First-principles data

| formula | space group | method | result |
|---|---|---|---|
| NdZr3F15 | R3m | at 0 K, r2SCAN | maximum clamped Pockels coefficient r^S 1.85 pm/V; largest clamped electro-optic figure of merit n³r/ε with ε along the field 0.82 pm/V; maximum clamped electro-optic figure of merit n³r 7.0 pm/V |
| ordered ZnHf0.5Ti0.5N2 | Pc | at 0 K, PBEsol | maximum clamped Pockels coefficient r^S 20.74 pm/V; maximum clamped electro-optic figure of merit n³r 663.9 pm/V; largest clamped electro-optic figure of merit n³r/ε with ε along the field 11.03 pm/V |
| Ag4SbPS6 | Cm | at 0 K, r2SCAN | maximum clamped Pockels coefficient r^S 10.55 pm/V; maximum clamped electro-optic figure of merit n³r 234.9 pm/V; clamped n³r/ε in the optimal direction (ε parallel to the applied field) 12.27 pm/V |
| RbVWO6 | Cc | at 0 K, r2SCAN | maximum clamped Pockels coefficient r^S 26.89 pm/V; largest clamped electro-optic figure of merit n³r/ε with ε along the field 6.76 pm/V; maximum clamped electro-optic figure of merit n³r 295.6 pm/V |
| ZnTiN2 | Pna21 | at 0 K, r2SCAN+rVV10 | maximum clamped Pockels coefficient r^S 4.69 pm/V; maximum clamped electro-optic figure of merit n³r 96.9 pm/V; clamped n³r/ε in the optimal direction (ε parallel to the applied field) 5.90 pm/V |
| NaVO3 | R3c | at 0 K, r2SCAN+rVV10 | maximum clamped Pockels coefficient r^S 23.04 pm/V; maximum clamped electro-optic figure of merit n³r 258.8 pm/V; clamped n³r/ε in the optimal direction (ε parallel to the applied field) 17.56 pm/V |
| RhAsS | P2_13 | at 0 K, r2SCAN+rVV10 | maximum clamped Pockels coefficient r^S 0.29 pm/V; maximum clamped electro-optic figure of merit n³r 19.5 pm/V; clamped n³r/ε in the optimal direction (ε parallel to the applied field) 0.98 pm/V |
| AlTiTaO6 | Pc | at 0 K, r2SCAN | maximum clamped Pockels coefficient r^S 5.38 pm/V; maximum clamped electro-optic figure of merit n³r 72.1 pm/V; largest clamped electro-optic figure of merit n³r/ε with ε along the field 1.53 pm/V |
| BaSrY2Al2Ti2O12 | Cm | at 0 K, r2SCAN | maximum clamped Pockels coefficient r^S 23.21 pm/V; maximum clamped electro-optic figure of merit n³r 245.3 pm/V; largest clamped electro-optic figure of merit n³r/ε with ε along the field 4.25 pm/V |
| KAgTa2Si4O14 | P2_1 | at 0 K, r2SCAN | maximum clamped Pockels coefficient r^S 3.58 pm/V; largest clamped electro-optic figure of merit n³r/ε with ε along the field 1.36 pm/V; maximum clamped electro-optic figure of merit n³r 21.4 pm/V |
| Ba7PbBe4Ti7O26 | Cm | at 0 K, r2SCAN | maximum clamped Pockels coefficient r^S 25.35 pm/V; maximum clamped electro-optic figure of merit n³r 269.9 pm/V; largest clamped electro-optic figure of merit n³r/ε with ε along the field 9.38 pm/V |
| LaGaN2 | Pna21 | at 0 K, r2SCAN | maximum clamped Pockels coefficient r^S 8.62 pm/V; largest clamped electro-optic figure of merit n³r/ε with ε along the field 6.40 pm/V; maximum clamped electro-optic figure of merit n³r 141.8 pm/V |
| NaTaWSi4O14 | Pc | at 0 K, r2SCAN | maximum clamped Pockels coefficient r^S 16.79 pm/V; maximum clamped electro-optic figure of merit n³r 91.6 pm/V; largest clamped electro-optic figure of merit n³r/ε with ε along the field 9.99 pm/V |
| LaY2Si6N11 | P4bm | at 0 K, r2SCAN | maximum clamped Pockels coefficient r^S 2.03 pm/V; maximum clamped electro-optic figure of merit n³r 22.4 pm/V; clamped n³r/ε in the optimal direction (ε parallel to the applied field) 2.05 pm/V |
| NaBaTiTaO6 | R3m | at 0 K, r2SCAN | maximum clamped Pockels coefficient r^S 63.30 pm/V; maximum clamped electro-optic figure of merit n³r 715.6 pm/V; largest clamped electro-optic figure of merit n³r/ε with ε along the field 9.37 pm/V |
| AgGaI4 | I-4 | at 0 K, LDA | maximum clamped Pockels coefficient r^S 8.47 pm/V; maximum clamped electro-optic figure of merit n³r 103.4 pm/V; largest clamped electro-optic figure of merit n³r/ε with ε along the field 15.47 pm/V |